Computed values

the decomposition of surface-bound CH2NH to surface-bound CH2N and hydrogen adatom on Rh(111) was studied in harmonic transition-state theory on optB88-vdW//rev-vdW-DF2 (remark: the same calculation in rev-vdW-DF2 missed its lab check on barriers), where its log10 of the forward rate coefficient in s⁻¹ at 200 °C equals 3.4, its log10 of the forward rate coefficient in s⁻¹ at 300 °C equals 5.2, its log10 of the forward rate coefficient in s⁻¹ at 400 °C equals 6.5, its log10 of the reverse rate coefficient in s⁻¹ per surface site at 300 °C, for unit coverages of the reacting species equals 2.7 and its base-10 logarithm of the reactive sticking coefficient at 300 °C equals 0.0.
fluorosilicate glass (SiOF) with 7% F was studied in DD-PBE0 on r2SCAN+rVV10 cells (remark: the glass is a bond-switching model), where its computed electronic gap with band tails included equals 10.86 eV.
the second intermediate in the aqueous cleavage of the Si-Ge bond of SiH(SiH3)2-GeH3 (a cluster model of SiGe) by water (3 further explicit waters, in pure water, direct path with no adduct; at this point: with the bond broken and a new group on the center) was studied in ωB97M-V/SMD//B3LYP-D4, where its IAO-derived charge of the silicon center equals 0.66 e, its IAO charge q(Ge) of the leaving atom equals -0.33 e and its Si-O Wiberg bond order (new bond) equals 0.72.
The etch step *MoCl3 + *Cl → MoCl4(g) (the Mo is an adatom, and takes Cl from the terrace) on (110) surface of molybdenum carrying 3.6 Cl per nm² on the terrace (1.12 nm² surface cell) was studied in r2SCAN+rVV10, where its interatomic Mo-Cl distance in the activated complex (bond made by the reaction) equals 3.25 angstrom, its Mo–Cl distance at the saddle point, shorter of two bonds broken by the reaction equals 3.30 angstrom, its Mo–Cl distance at the saddle point, longer of two bonds broken by the reaction equals 3.64 angstrom and its ν_imag of the transition state (lower bound) equals 131 cm⁻¹.
The reaction Ru(PhEt)(Et-chd) → Ru(PhEt)* + Et-chd* (Ru(PhEt)(Et-chd) = (1-ethyl-1,4-cyclohexadiene)(ethylbenzene)ruthenium) at a full inhibitor layer of aniline (bound by aniline → C6H6N* + ½ H2; 4.5 per nm²) on clean TiN(100) (1.78 nm² supercell) was studied in r2SCAN+rVV10 (remark: not checked against measurements; a structure isn't fully relaxed; a surface atom is drawn up, over an unknown barrier; from a constrained structure, not a true saddle; its electronic state is in doubt), where its apparent barrier (transition state vs. separated reactants) equals 5.40 eV, its reaction barrier from the adsorbed state equals 6.00 eV and its TS energy on the inhibited surface relative to that on the uninhibited surface, each at its best site equals 5.29 eV.
Hafnium-site tin (Sn_Hf) in t-hafnium oxide was studied in r2SCAN with HSE06 band edges, where its zero-phonon energy for hole capture at a centre of charge -2 equals 3.85 eV, its reorganisation energy λ for hole capture by a centre of charge -2 equals 1.21 eV, its mean energy of the phonons coupled to hole capture by a centre of charge -2 equals 51 meV, its lower limit of the Huang-Rhys parameter for hole capture at q = -2 equals 23.9, its classical barrier ΔE_b for non-radiative hole capture in the -2 charge state equals 1.44 eV and its emission FWHM at 300 K for hole capture in charge state -2 equals 0.67 eV.
the reaction CH* → C* + H* on Al-terminated Al3Ta(110) was studied in harmonic transition-state theory on r2SCAN+rVV10//rev-vdW-DF2 (remark: the same calculation in rev-vdW-DF2 missed its lab check on barriers), where its log10 of the forward rate coefficient in s⁻¹ at 200 °C equals -5.7, its log10 of the forward rate coefficient in s⁻¹ at 300 °C equals -2.3, its log10 of the forward rate coefficient in s⁻¹ at 400 °C equals 0.0 and its log10 of the reverse rate coefficient in s⁻¹ per surface site at 300 °C, for unit coverages of the reacting species equals 8.0.
the gas-phase reaction GeCl2(NH3) → GeCl2 + NH3 was studied in PBE0-D3(BJ), where its Ge-N bond length to the leaving ligand in the reactant equals 2.181 angstrom, its Σ(Wiberg-Mayer bond orders) to the leaving ligand equals 0.49, its relaxed force constant (1/compliance constant) of the scissile bond equals 78 N/m, its atoms-in-molecules (AIM) charge on the leaving ligand in the reactant equals 0.14 e and its electronic bond dissociation energy without fragment relaxation equals 103 kJ mol⁻¹.
Within r2SCAN + dilute-defect thermodynamics with r2SCAN vibrations, an aluminum interstitial (Al_i) in monoclinic AlAu (P21/m, #11) (Al-Al dumbbell on Al's site, oriented about ⟨010⟩, cell with β = 92°) (remark: not checked against measurements) is found to have a log₁₀ of the thermal-equilibrium defect concentration per lattice site at 400 °C at exact stoichiometry of -13.7, a base-10 logarithm of the equilibrium number of defects per lattice site at 400 °C in off-stoichiometric material with 0.2 at.% excess aluminum of -11.9 and a base-10 logarithm of the equilibrium number of defects per lattice site at 400 °C in off-stoichiometric material with 0.2 at.% excess gold of -16.1.
Within DFT-LDA, anatase-phase TiO2 with 1 Zn substituted for Ti and 1 O atom removed in a cell of 16 formula units (lowest arrangement found, stress-free, space group Pm, the ideal anatase cell's axes a ≤ b, single domain at 0 K and fixed strain) (remark: the same calculation in r2SCAN+rVV10 missed its lab check; the cell is polar, so this may be a frozen ferroelectric's response) is found to have a directionally averaged static relative permittivity ε_r of 39.4, a static dielectric constant ε_0 in the a direction of 45.1, a static dielectric tensor component ε_bb of 49.1 and an ε_c(0) of 24.0.
Within CCSD(T)//ωB97X-D3(BJ), the ionizing electron–RuF2(OH) collision producing RuF2 + OH⁺ + 2e in the gas phase (remark: not checked against measurements) is found to have a minimum energy thermochemically required for the reaction at 0 K of 15.33 eV.
the Tc + Ir system (two neutral atoms in free space) (lowest electronic state found, relative to the separated-atom limit) was studied in scalar-relativistic Hartree-Fock (remark: not checked against measurements), where its potential energy of interaction with the atoms 0.35 Å apart equals 11011.6 eV, its potential energy of interaction with the atoms 0.4 Å apart equals 7552.8 eV, its potential energy of interaction with the atoms 0.45 Å apart equals 5249.2 eV, its potential energy of interaction with the atoms 0.5 Å apart equals 3714.6 eV, its potential energy of interaction with the atoms 0.6 Å apart equals 2006.7 eV and its potential energy of interaction with the atoms 0.7 Å apart equals 1156.4 eV.
Within rev-vdW-DF2//r2SCAN+rVV10, butylphosphonic acid adsorbed on clean Cu(111) surface (1.48 nm² supercell) (remark: this method missed its lab check on desorption) is found to have an energy change on adsorption of the intact molecule (negative if bound) of -1.03 eV.
Within RPA@r2SCAN on r2SCAN+rVV10 geometries, hexagonal layered GaN with the atomic layers fixed flat (in-plane cell vectors of the wurtzite phase's (0001) plane scaled by -2% biaxial strain) (remark: not checked against measurements) is found to have an energy difference from the wurtzite film, E − E_film(wurtzite) of 721.7 meV per formula unit.
the gas-phase dissociative ionization e⁻ + InH2(SiMe3) → InH(SiMe3)⁺ + H + 2 e⁻ was studied in r2SCAN-D4//ωB97X-D3(BJ) (remark: not checked against measurements), where its minimum energy thermochemically required for the reaction at 0 K equals 8.61 eV.
Within RPBE//rev-vdW-DF2, c-CCHCHCHCH/Ir(111) (remark: the same calculation in rev-vdW-DF2 missed its lab check) is found to have a formation energy relative to CH4(g) and H2(g) of 6.67 eV.
The initial uptake of MoO2Cl2 with no inhibitor on pristine Mo(110) compared to a-HfO2 with a surface OH density of 6.7 per nm² (10 Pa precursor partial pressure) was studied in transition-state theory on optB88-vdW//r2SCAN+rVV10 (no better than guessing on published processes) (remark: r2SCAN+rVV10 missed its lab check on sticking probabilities; first steps on ideal surfaces, not a film's selectivity; one patch of a glass that a learned potential made; this approach missed its lab check on selectivity; uptake on Mo(110) may be too high), where its log10(R_Mo(110)/R_HfO2) for uptake at 250 °C equals 0.0, its log10(R_Mo(110)/R_HfO2) for uptake at 400 °C equals 0.0 and its log10(R_Mo(110)/R_HfO2) for uptake at 550 °C equals 0.1.
Within r2SCAN+rVV10, a substrate-free ZrO2 film with a thickness of 5 cation layers, cut parallel to the (111) plane of the polar Pca21 crystal (polar axis: c, adsorbed H2O: 4 per face, cell area: 46 Å²) (remark: not checked against measurements; includes the effect of the field from its faces' net charge) is found to have a half the slab's total excess 2D stress along the 7.17 Å lattice vector (tensile positive) of -1.47 N/m, an excess in-plane normal force per unit width per face perpendicular to the 7.17 Å cell edge (positive in tension) of -0.17 N/m and an abs. excess shear stress (per face, along the 7.17 Å cell axis) of 0.40 N/m.
cyclo[CH2CH2CH2CH2CH2]* -> cyclo[CH2CH2CH2CH2CH]* + H* on Si-terminated TaSi2(10-12) was studied in r2SCAN+rVV10//rev-vdW-DF2 (remark: not checked against measurements), where its reaction energy with each species adsorbed separately equals -0.40 eV.
interstitial H in amorphous In-Ga-Zn oxide (In:Ga:Zn = 4:2:3) (168-atom sample no. 6) was studied in r²SCAN (remark: a learned potential made the glass; the activation energy is too high, to judge by measurements), where its E_m (long-range, from the deepest site), q = +1 equals 1.20 eV.
Within r2SCAN ΔSCF, zinc-site iridium (Ir_Zn) in wurtzite zinc oxide (charge +3, atom: O with 1 Ir at 1.88 Å and 3 Zn at 2.11 to 2.18 Å, 1.9 Å from the defect) (remark: such values missed their lab check) is found to have an initial-state contribution to the O 1s core-level shift relative to the perfect crystal of 3.12 eV.
Within r2SCAN molecular dynamics, one impact of a neutral 15 eV Ar atom on clean W(110) surface (normal incidence, aimed 0.1 Å from the topmost W atom, impact parameters 0.10 Å to top-layer W and 1.48 Å to W lying 2.1 Å below the top, slab temperature 0 K, depth measured from the topmost host atom (negative above it)) (remark: one trajectory, not a mean) is found to have a distance between the projectile and the closest atom at time 1.3 fs of 4.29 angstrom, a distance between the projectile and the closest atom at time 8.9 fs of 3.64 angstrom, a distance between the projectile and the closest atom at time 16.6 fs of 2.99 angstrom, a distance between the projectile and the closest atom at time 24.3 fs of 2.34 angstrom, a distance between the projectile and the closest atom at time 34.8 fs of 1.67 angstrom and a distance between the projectile and the closest atom at time 36.4 fs of 1.65 angstrom.
Within HSE, substitutional Bi on the Sn site in freestanding 1T-SnSe2 monolayer (remark: not checked against measurements) is found to have an E_f^0 referenced to solid bismuth and α-tin of 1.16 eV.
Within rev-vdW-DF2 on r2SCAN+rVV10 geometries, the reaction Si-N + HCl → Si-Cl + H-N of one molecule with one Si-N bond in amorphous SiCN:H with a hydrogen content of 39 at.% (simulation cell Si36N22C28H54) (one typical site, r(Si–N) = 1.77 Å, CN of attacked Si = 3 N + 1 C, CN of leaving N = 3 Si, θ(Si–N–Si) = 118°, 122° from the reacting bond) (remark: not checked against measurements; the glass is a bond-switching model; the molecule is no longer intact at the start) is found to have a relative energy ΔE of the reactant complex (free gas + empty glass = 0) of -0.49 eV.
Silicon-site manganese (Mn_Si) in beta-silicon carbide (1 × 10^20 defects per cm^3, each with charge +1 and 2 unpaired electrons, no phonon scattering by free carriers) was studied in PBEsol (partly with r2SCAN force constants) + T-matrix and Boltzmann transport (remark: the same calculation in r2SCAN missed its lab check on dopants that give free carriers; leaves out scattering by the defect's spin or reorientation; may not be converged in the phonon mesh; from a small supercell, whose images affect the defect strongly), where its lattice thermal conductivity κ_L at 300 K in the mass-only approximation for defect scattering equals 310 W/m-K.
*AlFI → *AlF + *I on the Al/Co-terminated CoAl(110) facet was studied in rev-vdW-DF2, where its TS Al···I distance (bond cleavage) equals 4.28 angstrom, its imaginary frequency of the transition state (magnitude, rigid slab) equals 47 cm⁻¹, its net atomic Bader charges summed over the adsorbate in the transition state equals 0.41 e and its ΔZPE‡ (forward) equals -0.01 eV.
Within r²SCAN, a Zn atom (bonded to 4 O; 3.52 Å from the defect) at an O vacancy holding one H (charge +1; as H on metal; the missing O was bonded to 1 In and 3 Zn; nearest metals Zn at 1.9 Å, Zn at 2.3 Å, In at 2.6 Å, Zn at 2.9 Å and Ga at 3.2 Å) in a-InGaZnO4 cooled at a rate of 270 × 10¹² K/s (remark: such values missed their lab check; a learned potential made the glass; includes a lasting rearrangement of the glass) is found to have a ⁶⁷Zn quadrupolar coupling constant C_Q of -9.1 MHz and an electric-field-gradient (EFG) asymmetry η of 0.29.
diffusion of the Si vacancy along the coincidence interface of tetragonal MoSi2(110) with N-terminated WC-type TaN(0001) (coincidence-site match of 4:9 surface cells, θ = 0.1°, TaN strain 2.8%, 2.5%) was studied in GGA-PBEsol (remark: the same calculation in r2SCAN missed its lab check; an idealized interface), where its segregation energy of the defect from the MoSi2 lattice interior (negative = trapped at the boundary) equals -1.72 eV.
N on O's site in amorphous In-Ga-Zn oxide (In:Ga:Zn = 1:3:2) (at an O site originally bonded to Ga at 1.85 Å, Ga at 1.87 Å, Ga at 1.89 Å) was studied in r²SCAN (remark: a learned potential made the glass; not checked against measurements, and a related check on crystals missed; one site in one model), where its incorporation energy of ½N2 into the O vacancy (initial charge 0, final charge -1, Fermi energy at the CBM, negative if exothermic) equals -1.14 eV and its incorporation energy of ½N2 into the O vacancy (initial charge +2, final charge -1, Fermi energy at the CBM, negative if exothermic) equals -0.49 eV.
Within transition-state theory on r2SCAN+rVV10, Si3H8 adsorbed on amorphous Si2N2O functionalized with NH2 at 1.7/nm², OH at 3.4/nm² and NH at 3.4/nm² (1.18 nm² periodic slab, gas held at 10 Pa) (remark: not checked against measurements; one patch of a glass that a learned potential made; the slab has a lower form) is found to have a log10 of the equilibrium fractional coverage by the intact molecule at 250 °C, ignoring reactions of -8.4.
Within r²SCAN, an H atom (of a hydroxyl; nearest O at 0.976 and 2.07 Å; its O has In at 2.24 Å (which has 6 O), In at 2.28 Å (5 O), In at 2.29 Å (6 O)) at interstitial H (charge -1; as a hydroxyl; nearest metals In at 2.6 Å, In at 2.7 Å, Ga at 2.8 Å, In at 2.8 Å and In at 3.0 Å) in amorphous In-Ga-O with In:Ga = 1:1 (remark: such values missed their lab check, which had only other elements; a learned potential made the glass; the structure isn't a minimum in HSE06; metals trap two of the electrons, and in HSE06 such forms are almost never as stable as charge +1; includes a lasting rearrangement of the glass) is found to have a NQCC C_Q for ²H of 0.266 MHz and an electric-field-gradient (EFG) asymmetry η of 0.03.
Within B3LYP-D4/C-PCM, the first TS of the aqueous Sn(OH)3-OSn(OH)3 + HF reaction (Sn-O bond breaking, cluster model of SnO2) (3 further explicit waters, etchant at 1 mol/L, a path on which the metal first binds the new group; at this point: Sn-F forms and 2 H transfers) is found to have a Sn–O distance to the leaving group of 2.178 angstrom, an imaginary frequency magnitude of 46 cm⁻¹, an interatomic distance r(Sn-F) for the developing bond of 3.112 angstrom and a bond angle between the attacking and departing groups of 89 °.